DFT results

Within r2SCAN+rVV10, KMgInBr6 (P-31c) is found to have a distance to the next valence band of 0.00 eV.
Au4Ba2Ge3Si (P-4m2) was studied in r2SCAN, where its nearest neighbours (Au–Ge) equals 2.61 Å, its nearest neighbours (Au–Si) equals 2.61 Å and its nearest neighbours (Ba–Ge) equals 3.50 Å.